Simulation summary

r2SCAN+rVV10//rev-vdW-DF2 run on Al(C2H5)3Cl at Al-terminated ZrAl3(110) (D0₂₃ phase) (remark: the same calculation in rev-vdW-DF2 missed its lab check) finished: ΔE_form (ref. Al(s), CH4(g), HCl(g), H2(g)) = 2.01 eV
LAK on r2SCAN geometries run on a-In–Ga–Zn–O with cation ratio In:Ga:Zn = 3:2:1, O atom (bonded to 1 In, 1 Ga and 1 Zn; 3.24 Å from the defect) at an O vacancy (charge +2; the missing O was bonded to 2 In, 1 Ga and 1 Zn; nearest metals In at 2.5 Å, Zn at 2.5 Å, In at 2.6 Å, Ga at 3.1 Å and Ga at 3.1 Å) (remark: such values missed their lab check; a learned potential made the glass) finished: NQCC C_Q for ¹⁷O = 2.71 MHz
HSE06 on r2SCAN geometries run on Ga-Zn-O in the amorphous phase (Ga:Zn at. ratio 2:1), Zn atom (bonded to 5 O at 1.93 to 2.37 Å), defect-free quenched configuration #8 (remark: such values missed their lab check; a learned potential made the glass) finished: C_Q (e²qQ/h) of ⁶⁷Zn = 31.6 MHz
r2SCAN+rVV10 run on fluorinated anatase TiO2 (101) with 5.2 terminal F per nm² plus 5.2 bridging F per nm², C atom (bonded to 2 O and C) of intact adsorbed acetic acid, surface concentration Γ = 0.86 nm⁻² finished: shortest C–O bond length = 1.24 Å, C-O bond length (max) = 1.31 Å, bond length d(C-C) = 1.48 Å, height along the surface normal, measured from the adsorbate-free slab's topmost heavy atom = 1.1 Å